When orthorhombic KLuHgTe$_{3}$ [Cmcm] is calculated with PBE0, the band gap by PBE0 is 2.23 eV.
When monoclinic Cs$_{3}$RbSn$_{4}$ [Cc] is calculated with PBE0, the band gap by PBE0 is 2.02 eV.
We ran PBE0 on monoclinic Mg(HF)$_{2}$(BF$_{4}$)$_{2}$ [P2$_{1}$/c] and found that its band gap by PBE0 is 11.32 eV.
When triclinic Co$_{3}$(PO$_{4}$)$_{2}$(OH)$_{2}$ [P$\bar{1}$] is calculated with PBE0, the band gap by PBE0 is 3.76 eV.